Compound; Case; Functional; Remark; Excess energy of Th on a substitutional site over the most favorable Th configuration there [eV]; Energy of the Th_Ir–v_Ir pair above the most favourable Th configuration there [eV]
Th diffusion along the coherent interface of Ir(111) with Ru(0001); CSL-type match of 1:1 surface cells, in-plane rotation 0°, Ru strain 0.5% and 0.5%; DFT (PBEsol); "the same calculation in r2SCAN missed its lab check; an idealized interface"; 0.00; 0.72